r2SCAN predicts that HfZrVTe6 in Cm, #8 (non-spin-polarized) has a D(E) averaged from about 0.4 eV below to about 0.4 eV above EF of 0.664 states/eV per atom.
HSE06 predicts that MgTlAlTe4 in I-4, #82 has a formation energy of -0.55 eV atom⁻¹.
EV93 gives V3B4 in Immm (+3% uniaxial strain along [001], other dimensions held) a D(E) averaged from about 0.2 eV below to about 0.2 eV above EF of 0.428 states/eV per atom.
r2SCAN gives ordered In0.6Al0.4P0.4Sb0.6 in R3m, #160 (+2.4% strain along [1-100], no Poisson relaxation) an average nearest-neighbor distance ⟨dNN⟩ of 2.601 angstrom, a shortest Al–neighbor distance in the first coordination shell of 2.368 angstrom and a longest Al bond length in the first coordination shell of 2.704 angstrom.
r2SCAN predicts that Ru4CuAl5 in P4/mmm, #123 (-3% uniaxial deformation along [100]) has a c-axis lattice parameter of 14.66 angstrom, a ρ_calc of 7.652 g/cm^3, an average nearest-neighbor distance ⟨dNN⟩ of 2.548 angstrom, a shortest Cu–neighbor distance in the first coordination shell of 2.596 angstrom, a longest Cu bond length in the first coordination shell of 3.051 angstrom and an average strain perpendicular to the loading direction of 0.958 %.
r2SCAN predicts that Ag7Pb3 in C2/m, #12 (under 5 GPa pressure) has a volume of 19.6 Å³/atom.
PET-MAD-S 1.6 (machine-learned potential) gives CuBGeS4 in I-4, #82 a C44 of 53.43 GPa, a Poisson's ratio νH in the Hill approximation of 0.274, a speed of sound (longitudinal, polycrystalline) of 5.526 km/s, a transverse elastic wave velocity in the polycrystal of 3.083 km/s and a Debye temperature from elastic constants of 390.0 K.
r2SCAN-L predicts that Pt2Al3 in P63/mmc (at 9 GPa) has a D(E) averaged from about 0.2 eV below to about 0.2 eV above EF of 0.389 states/eV per atom.